an intermediate of the gas-phase ligand exchange MnCp2 + AlH3 → MnHCp + AlH2Cp, sextet, with both the old and the new bonds
functional: r2SCAN-D4//ωB97X-D3(BJ)
remark: not checked against measurements; a ground state's spin is unsure
enthalpy at 298 K relative to the separated reactants: -109.1 kJ/mol

the product complex of the gas-phase protolysis Pt(CH2CHCH2)2 + CH3C(O)OH → Pt(CH2CHCH2)(CH3C(O)O) + CH3CHCH2, singlet
functional: ωB97M-V//ωB97X-D3(BJ)
remark: not checked against measurements
enthalpy at 298 K relative to the separated reactants: -53.1 kJ/mol